First-principles data

rhombohedral Ni4O8Zn (#166) / r2SCAN+U / volumetric mass density 5.20 g/cc / decomposition energy ΔEd (compound minus competing phases) 89 meV atom⁻¹
cubic Ca3PSb (#221) / r2SCAN meta-GGA / volumetric mass density 2.92 g/cc / decomposition energy ΔEd (compound minus competing phases) 123 meV atom⁻¹ / energy of cohesion 3.61 eV per atom
BaAl(BO3)F2 (P63/m) / r2SCAN+rVV10 / volumetric mass density 4.55 g/cc / decomposition energy ΔEd (compound minus competing phases) -20 meV atom⁻¹ / energy of cohesion 6.33 eV per atom
hexagonal CaRh3Sn2 (#191) / r2SCAN meta-GGA / volumetric mass density 8.22 g/cc / energy of cohesion 4.73 eV per atom / DOS at the Fermi level 0.41 per eV per atom